Calculated properties

Crystal  Case  Functional  Remark  Result
gas-phase ligand-exchange reaction Ti(CH3)Cl3 + AlH3 → TiHCl3 + AlH2(CH3)  -  PW6B95-D3(BJ)//ωB97X-D3(BJ)  not checked against measurements; a lower saddle may exist  transition-state enthalpy at 298 K (relative to the separated reactants, singlet path, step 1 of 2) -9.2 kJ/mol
gas-phase reaction IrF6 + N2H4 → Ir(NH2NH)F5 + HF  -  ωB97M-V//ωB97X-D3(BJ)  this method missed its lab check on activation energies; spin-contaminated; one step's saddle wasn't found in DFT; strong spin-orbit coupling is left out  transition-state enthalpy at 298 K (relative to the separated reactants, doublet path, step 1 of 2) -111.2 kJ/mol
gas-phase reaction MoO2Br2 + Si(OCH3)(OSiH3)3 → MoO(OSi(OSiH3)3)(CH3O)Br2  second reactant: a molecular model of a methoxy group; surface modeled: silica  r2SCAN-D4//ωB97X-D3(BJ)  not checked against measurements; part of the path wasn't followed, so the barrier may be higher  transition-state enthalpy at 298 K (relative to the separated reactants, singlet path) 28.8 kJ/mol
gas-phase ligand-exchange reaction WF6 + Al(CH3)2Cl → WClF5 + Al(CH3)2F  -  r2SCAN-D4//ωB97X-D3(BJ) (ωB97X-V for some structures)  not checked against measurements  transition-state enthalpy at 298 K (relative to the separated reactants, singlet path, step 2 of 2) 23.7 kJ/mol
gas-phase formation of Ir(SiH3)(CO)3 and HCl from IrCl(CO)3 and SiH4 by silylation  -  PW6B95-D3(BJ)//ωB97X-D3(BJ)  not checked against measurements  transition-state enthalpy at 298 K (relative to the separated reactants, singlet path, step 2 of 2) 71.5 kJ/mol
addition channel of the gas-phase WOF4 + BH3 reaction leading to WH(BH2O)F4  -  PW6B95-D3(BJ)//ωB97X-D3(BJ)  not checked against measurements  transition-state enthalpy at 298 K (relative to the separated reactants, singlet path, step 1 of 2) -5.2 kJ/mol
gas-phase oxygen transfer Ir(acac)(CO)2 + N2O → IrO(acac)(CO)2 + N2  acac: acetylacetonate  PBE0-D3(BJ)//ωB97X-D3(BJ)  the same calculation in ωB97M-V missed its lab check on activation energies  transition-state enthalpy at 298 K (relative to the separated reactants, singlet path, step 1 of 2) 188.0 kJ/mol
the gas-phase silylation Ir(acac)(CO)2 + SiH2Cl2 → Ir(SiHCl2)(CO)2 + Hacac  Hacac: acetylacetone (enol), acac: acetylacetonate  ωB97M-V//ωB97X-D3(BJ)  not checked against measurements  transition-state enthalpy at 298 K (relative to the separated reactants, singlet path, step 2 of 2) 85.2 kJ/mol
gas-phase formation of MoO2(SiH3)I and SiH3I from MoO2I2 and Si2H6 by silylation  -  ωB97M-V//ωB97X-D3(BJ)  not checked against measurements; DFT didn't confirm the whole path; part of the path wasn't followed, so the barrier may be higher  transition-state enthalpy at 298 K (relative to the separated reactants, singlet path) 112.3 kJ/mol
gas-phase ligand exchange SiH2Cl2 + Al(N(CH3)2)3 → SiHCl2N(CH3)2 + AlH(N(CH3)2)2  -  r2SCAN-D4//ωB97X-D3(BJ)  not checked against measurements; a lower saddle may exist  transition-state enthalpy at 298 K (relative to the separated reactants, singlet path, step 2 of 2) -17.6 kJ/mol
the gas-phase oxidative addition Rh(acac) + SiH2Cl2 → RhH(SiHCl2)(acac)  acac: acetylacetonate  r2SCAN-D4//ωB97X-D3(BJ)  the same calculation in ωB97M-V missed its lab check on activation energies; a ground state's spin is unsure  transition-state enthalpy at 298 K (relative to the separated reactants, singlet path, step 2 of 2) -236.9 kJ/mol
gas-phase ligand exchange Rh(acac)3 + BH3 → RhH(acac)2 + BH2OC(CH3)(CHC(CH3)(O))  acac: acetylacetonate  PBE0-D3(BJ)//ωB97X-D3(BJ)  not checked against measurements  transition-state enthalpy at 298 K (relative to the separated reactants, singlet path, step 1 of 2) -1.4 kJ/mol